First-principles data

Task: estimate the PW91 result for ZrCdH3 (Cmcm) (remark: doubtful: it includes the strain energy of another functional's geometry).
Answer: formation energy from the elements -0.13 eV per atom

Task: estimate the RPBE result for zirconium germanate (Pmn21) (remark: doubtful: it includes the strain energy of another functional's geometry).
Answer: formation energy from the elements -2.26 eV per atom

Task: estimate the PET-MAD-S 1.6 (machine-learned potential) result for AlGaIn4N10Y4 (Pm).
Answer: formation energy from the elements -0.87 eV per atom

Task: estimate the PET-OMat-S (machine-learned potential) result for Mo6NdSe8 (R-3).
Answer: formation energy from the elements -0.73 eV per atom

Task: estimate the GGA-PBE result for CsRbOs4O12 (I-4m2) (remark: doubtful: it includes the strain energy of another functional's geometry).
Answer: formation energy from the elements -1.23 eV per atom

Q: What does GGA-PBE give for NbO6Sr2Ti (P4/mmm) (remark: doubtful: it includes the strain energy of another functional's geometry)?
A: The formation energy from the elements is -3.10 eV per atom.

Task: estimate the PBE+U result for Ba5Cr5O14 (C2/m).
Answer: formation energy from the elements -2.66 eV per atom

Q: What does GGA-PBEsol give for Ba3O5Ti (I4/mcm)?
A: The formation energy from the elements is -2.94 eV per atom.